CuAuAg4 (C2/m) was studied in HSE06 (remark: without LO-TO splitting), where its top zone-centre optical mode equals 170 cm-1.
Cs2BaCd2Se4 (#12) ([100] axis strained uniaxially by +3.6%) was studied in PBEsol, where its lowest zone-centre optic mode frequency (negative when imaginary) equals 32.44 cm-1, its average high-frequency dielectric constant equals 5.129 and its mean long-wavelength refractive index equals 2.265.
AgAlSnS4 (#82) was studied in SCAN+rVV10, where its ΔH_f equals -0.7 eV per atom.
Al4SbN3 (#4) was studied in PBEsol, where its ΔH_f equals -0.8 eV per atom.